Calculated properties

Ba2Ir2BBr2 (No. 139) by r2SCAN+rVV10 => density 7.88 g/cm^3, energy relative to competing phases 181 meV atom⁻¹, cohesive energy of the solid 5.32 eV per atom, DOS at the Fermi level 0.45 per eV per atom
CuScTe2 (No. 122) by hybrid DFT (HSE06) => calculated minimum vertical gap between the valence and conduction bands 1.98 eV